[transition-state theory on r2SCAN+rVV10] clean (0001) facet of Ru, reaction [C2H3O2]* + HfCp2Cl2 → Cl* + [C2H3O2]Hf(C5H5)2Cl* (HfCp2Cl2 = dichlorobis(cyclopentadienyl)hafnium) at a full inhibitor layer of acetic acid (bound by AcOH → C2H3O2* + ½ H2; 7.6 per nm²), less one molecule per cell,, 1.57 nm² cell, gas at 10 Pa (remark: not checked against measurements; from a constrained structure, not a true saddle; with estimated vibrations): log10(A / s⁻¹) for the reaction from the adsorbed state at 250 °C = 11.6, log k (base 10, k in s⁻¹) for the surface reaction from the adsorbed state at 250 °C = -5.5
[transition-state theory on r2SCAN+rVV10] amorphous WO3 with 4.1 OH per nm² (a model of tungsten's native oxide), reaction O-[C3H9Si]* + MoCl5 → O-MoCl4* + [C3H9Si]Cl at a full inhibitor layer of (dimethylamino)trimethylsilane (bound by SiMe3(NMe2) + H* → SiC3H9* + C2H7N; 2.7 per nm²), less one molecule per cell,, 1.46 nm² cell, gas at 10 Pa (remark: not checked against measurements; an unconfirmed saddle; one patch of a glass that a learned potential made; with estimated vibrations): log10(A / s⁻¹) for the reaction from the adsorbed state at 400 °C = 13.2, log k (base 10, k in s⁻¹) for the surface reaction from the adsorbed state at 400 °C = -6.7
[transition-state theory on r2SCAN+rVV10] Cu2O(100) with 5.6 bridging OH per nm² (a model of copper's native oxide), reaction O-[C3H9Si]* + HfCl4 → O-HfCl3* + [C3H9Si]Cl at a full inhibitor layer of (dimethylamino)trimethylsilane (bound by SiMe3(NMe2) + H* → SiC3H9* + C2H7N; 2.8 per nm²), less one molecule per cell,, 1.43 nm² cell, gas at 10 Pa (remark: not checked against measurements; with estimated vibrations): log10(A / s⁻¹) for the reaction from the adsorbed state at 250 °C = 13.1, log k (base 10, k in s⁻¹) for the surface reaction from the adsorbed state at 250 °C = -6.8
[transition-state theory on r2SCAN+rVV10] amorphous Si3N4 with 4.3 NH2 and 4.3 NH per nm², reaction Mo(CO)6 → MoC6O6(NH2)* (in which the surface's Si-N bond parts, with what it took from the surface in brackets) at a full inhibitor layer of HCOOH (bound by HCOOH + NH2* → CHO2* + NH3; 4.3 per nm²), less one molecule per cell,, 1.16 nm² cell, gas at 10 Pa (remark: not checked against measurements; an unconfirmed saddle; its edge-sharing tetrahedra may be unusually reactive; one patch of a glass that a learned potential made; the slab has a lower form; with estimated vibrations): log10(A / s⁻¹) for the reaction from the adsorbed state at 250 °C = 10.6, log k (base 10, k in s⁻¹) for the surface reaction from the adsorbed state at 250 °C = -2.6
[transition-state theory on r2SCAN+rVV10] bare Co(0001), reaction [C4H9S]* + Ru(EtCp)2 → EtCp* + [C4H9S]Ru(EtCp) (Ru(EtCp)2 = bis(ethylcyclopentadienyl)ruthenium) at a full inhibitor layer of butanethiol (bound by BuSH → C4H9S* + ½ H2; 6.1 per nm²), less one molecule per cell,, 1.47 nm² cell, gas at 10 Pa (remark: not checked against measurements; a structure isn't fully relaxed; an inhibitor lifts off the surface, over an unknown barrier; from a constrained structure, not a true saddle; with estimated vibrations): log10(A / s⁻¹) for the reaction from the adsorbed state at 250 °C = 13.1, log k (base 10, k in s⁻¹) for the surface reaction from the adsorbed state at 250 °C = -22.3
[transition-state theory on r2SCAN+rVV10] bare Cu(111), reaction HfCp(NMe2)3 → C11H22HfN3* + H* (by C-H scission; HfCp(NMe2)3 = (cyclopentadienyl)tris(dimethylamido)hafnium) at a full inhibitor layer of butanethiol (bound by BuSH → C4H9S* + ½ H2; 6.1 per nm²), 1.48 nm² cell, gas at 10 Pa (remark: not checked against measurements; a surface atom is drawn up, over an unknown barrier; from a constrained structure, not a true saddle; with estimated vibrations): log10(A / s⁻¹) for the reaction from the adsorbed state at 250 °C = 12.7, log k (base 10, k in s⁻¹) for the surface reaction from the adsorbed state at 250 °C = -29.1
[transition-state theory on r2SCAN+rVV10] methylated a-SiO2 slab modeling SiOCH, bearing 2.8 Si-CH3 groups and 1.4 OH groups per nm², reaction AlH3(NMe3) → AlH3* + NMe3 (AlH3(NMe3) = trihydrido(trimethylamine)aluminium), 1.45 nm² cell, gas at 10 Pa (remark: this method missed its lab check on sticking probabilities; one patch of a glass that a learned potential made; the saddle may be that of another motion; the slab may have a lower form; with estimated vibrations): log10(A / s⁻¹) for the reaction from the adsorbed state at 250 °C = 11.7, log k (base 10, k in s⁻¹) for the surface reaction from the adsorbed state at 250 °C = 3.8
[transition-state theory on r2SCAN+rVV10] non-crystalline HfO2 with 6.7 surface OH groups per square nanometer, reaction O-[C4H12NSi]* + Hf(MeCp)2Me(OMe) → O-Hf(MeCp)2(OMe)* + [C4H12NSi]Me (Hf(MeCp)2Me(OMe) = methoxo(methyl)bis(methylcyclopentadienyl)hafnium) at a full inhibitor layer of bis(dimethylamino)dimethylsilane (bound by SiMe2(NMe2)2 + H* → SiC4H12N* + C2H7N; 1.7 per nm²), 1.19 nm² cell, gas at 10 Pa (remark: not checked against measurements; from a constrained structure, not a true saddle; one patch of a glass that a learned potential made; other bonds change too; with estimated vibrations): log10(A / s⁻¹) for the reaction from the adsorbed state at 250 °C = 10.8, log k (base 10, k in s⁻¹) for the surface reaction from the adsorbed state at 250 °C = -26.8